First-principles data

ZnCrO4 in #63 by r2SCAN meta-GGA -> average partial charge on zinc by Bader partitioning 1.47 e, average partial charge on chromium by Bader partitioning 2.20 e, average partial charge on oxygen by Bader partitioning -0.92 e
BaSrPdAu in #216 by r2SCAN meta-GGA -> average partial charge on barium by Bader partitioning 1.18 e, average partial charge on strontium by Bader partitioning 1.34 e, average partial charge on palladium by Bader partitioning -1.30 e, average partial charge on gold by Bader partitioning -1.22 e
Ba10CuZn4W5O30 in #12 by r2SCAN meta-GGA -> d_NN(W–O) 1.89 Å, d_NN(Cu–O) 2.06 Å, d_NN(Zn–O) 2.08 Å, d_NN(Ba–O) 2.82 Å
CaFe2Si4O12 in C2 by r²SCAN+U -> energy above the convex hull 21 meV per atom, mass per unit volume 3.51 g/cm³
K2U2SnTe6 in #12 by r²SCAN+rVV10 -> mean atomic volume 38.6 Å³/atom
KAl3Ge2O9 in #194 by r2SCAN meta-GGA -> mean atomic volume 12.5 Å³/atom
AgPdSn2F11 in #12 by r2SCAN meta-GGA -> average partial charge on silver by Bader partitioning 0.87 e, average partial charge on palladium by Bader partitioning 1.43 e, average partial charge on tin by Bader partitioning 2.86 e, average partial charge on fluorine by Bader partitioning -0.73 e
LaNi2Ga5 in #71 by r2SCAN meta-GGA -> wavelength of the reflectance dip 410 nm, reflectance R(λ_dip) 48 %